DFT results

Task: estimate the rSCAN result for orthorhombic KBiHf2O6 (space group Amm2, orthorhombic) (15 GPa).
Answer: harmonic mean of the directional hole effective masses 1.637 m0

Task: estimate the rev-vdW-DF2 result for monoclinic SnGeSSe (space group Pm, monoclinic) (biaxial ε_∥ = +2%, (001) plane).
Answer: harmonic mean of the directional hole effective masses 0.402 m0, ΔE vs. the undeformed cell 4.417 meV atom⁻¹ and mean in-plane normal stress in the tension-positive convention 1.453 GPa

Task: estimate the rSCAN result for tetragonal SrCaZr2O6 (space group P4/mmm, tetragonal) (remark: doubtful).
Answer: harmonic mean of the directional hole effective masses 1.282 m0

Task: estimate the r²SCAN result for tetragonal LuBiAl2O6 (space group P4/mmm, tetragonal) (with the lattice vectors of LaBiAl2O6) (remark: doubtful).
Answer: harmonic mean of the directional hole effective masses 1.125 m0

Q: What does PBE give for a 2D slab of SnGePCl (remark: doubtful)?
A: The harmonic mean of the directional hole effective masses is 0.466 m0.

Task: estimate the PBE result for tetragonal Cs2SrSnCl6 (space group P4/mmm, tetragonal).
Answer: harmonic mean of the directional hole effective masses 0.230 m0

Q: What does PBEsol give for NaReO4 (space group I41/a) (on the lattice of AgReO4)?
A: The harmonic mean of the directional hole effective masses is 2.857 m0.

Task: estimate the PBEsol result for a 2D slab of SnGeSe2 (ε_biax = +1% in plane).
Answer: harmonic mean of the directional hole effective masses 0.163 m0, ΔE vs. the undeformed cell 1.559 meV atom⁻¹ and average in-plane stress (tensile positive) 0.637 N/m

Q: What does LDA give for rhombohedral ScAlO3 (space group R3, rhombohedral) (biaxial ε_∥ = -1%, (0001) plane) (remark: doubtful)?
A: The harmonic mean of the directional hole effective masses is 3.247 m0.

Q: What does LDA give for MnI2 (space group C2/m) (+3.6% uniaxial strain along [010]) (remark: doubtful)?
A: The harmonic mean of the directional hole effective masses is 1.045 m0.

Q: What does SCAN give for monoclinic Mg2CdCaO4 (space group Cm, monoclinic)?
A: The harmonic mean of the directional hole effective masses is 2.527 m0.

Task: estimate the LDA result for rutile ZnF2 (space group P42/mnm) (-3% uniaxial strain along [001]).
Answer: harmonic mean of the directional hole effective masses 2.537 m0, ΔE vs. the undeformed cell 4.100 meV atom⁻¹ and uniaxial stress σ (positive in tension) -3.924 GPa

Q: What does PBE give for triclinic ZrHfTi2O8 (space group P-1, triclinic) (biaxial ε_∥ = -1%, (001) plane)?
A: The harmonic mean of the directional hole effective masses is 2.559 m0, the ΔE vs. the undeformed cell is 2.697 meV atom⁻¹ and the mean in-plane normal stress in the tension-positive convention is -3.428 GPa.

Q: What does PBEsol give for monoclinic BaNCOCl (space group P2_1/m, monoclinic) (remark: doubtful)?
A: The harmonic mean of the directional hole effective masses is 5.151 m0.

Q: What does PBE+D3(BJ) give for orthorhombic Al2B4N3P3 (space group Amm2, orthorhombic)?
A: The harmonic mean of the directional hole effective masses is 0.552 m0.

Q: What does PBEsol give for tetragonal Zn7S5Se2 (space group I-4m2, tetragonal)?
A: The harmonic mean of the directional hole effective masses is 0.349 m0.

Task: estimate the LDA result for monoclinic Cu2Ga2SSe3 (space group C2, monoclinic) (remark: doubtful: the gap is so narrow that the bands may be inverted).
Answer: harmonic mean of the directional hole effective masses 0.128 m0

Q: What does PBE give for trigonal La2YLuO6 (space group P3m1, trigonal) (ε = +1% along [0001], all other strain components zero) (remark: doubtful)?
A: The harmonic mean of the directional hole effective masses is 1.232 m0.

Q: What does LDA give for monoclinic WAs2O7 (space group P2_1/c, monoclinic) (biaxial ε_∥ = +0.8%, (010) plane)?
A: The harmonic mean of the directional hole effective masses is 2.091 m0, the ΔE vs. the undeformed cell is 0.507 meV atom⁻¹ and the mean in-plane normal stress in the tension-positive convention is 0.941 GPa.

Task: estimate the PBEsol result for rhombohedral AlB5N6 (space group R3, rhombohedral) (6 GPa).
Answer: harmonic mean of the directional hole effective masses 0.758 m0

Task: estimate the PBE result for trigonal Mg3Zn3S5Se (space group P3m1, trigonal) (-1.5% axial strain in the [11-20] direction).
Answer: harmonic mean of the directional hole effective masses 0.446 m0, ΔE vs. the undeformed cell 1.158 meV atom⁻¹ and uniaxial stress σ (positive in tension) -1.068 GPa

Task: estimate the PBE result for HfGeO4 (space group P-421m).
Answer: harmonic mean of the directional hole effective masses 1.931 m0

Task: estimate the PBE result for orthorhombic Pb5SSe4 (space group Immm, orthorhombic) (ε = +3.6% along [001], all other strain components zero).
Answer: harmonic mean of the directional hole effective masses 0.154 m0, ΔE vs. the undeformed cell 9.117 meV atom⁻¹ and uniaxial stress σ (positive in tension) 2.691 GPa

Q: What does revPBE give for a 2D slab of HfSnSeS3 (uniaxially strained in-plane by +0.8%, normal to a shortest lattice vector) (remark: doubtful)?
A: The harmonic mean of the directional hole effective masses is 0.383 m0.

Task: estimate the PBE+D3(BJ) result for trigonal W2Mo2Se7Te (space group P3m1, trigonal).
Answer: harmonic mean of the directional hole effective masses 1.284 m0

Q: What does PBEsol give for orthorhombic Sr4ZrSn3O12 (space group Pmmm, orthorhombic) (2 GPa) (remark: doubtful)?
A: The harmonic mean of the directional hole effective masses is 1.076 m0.

Task: estimate the rev-vdW-DF2 result for triclinic Cd3Br4Cl2 (space group P-1, triclinic) (biaxial ε_∥ = -1.2%, (100) plane) (remark: doubtful).
Answer: harmonic mean of the directional hole effective masses 1.156 m0

Q: What does LDA give for orthorhombic SiZrO4 (space group Pmmn, orthorhombic)?
A: The harmonic mean of the directional hole effective masses is 1.142 m0.

Task: estimate the r²SCAN result for Sc3GaAl2N6 (space group Amm2) (+2.4% biaxial strain in the (100) plane).
Answer: harmonic mean of the directional hole effective masses 0.429 m0, ΔE vs. the undeformed cell 13.90 meV atom⁻¹ and mean in-plane normal stress in the tension-positive convention 7.554 GPa

Q: What does r²SCAN give for tetragonal HfZr3O8 (space group P-4m2, tetragonal) (+1.6% biaxial strain parallel to (001), zero out-of-plane strain) (remark: doubtful)?
A: The harmonic mean of the directional hole effective masses is 1.450 m0.

Q: What does vdW-DF-cx give for hexagonal KCaCO3F (space group P-6m2, hexagonal) (remark: doubtful)?
A: The harmonic mean of the directional hole effective masses is 1.443 m0.

Q: What does optB88-vdW give for trigonal HfSnS4 (space group P-3m1, trigonal) (ε = +1.6% along [11-20], all other strain components zero) (remark: doubtful)?
A: The harmonic mean of the directional hole effective masses is 0.914 m0.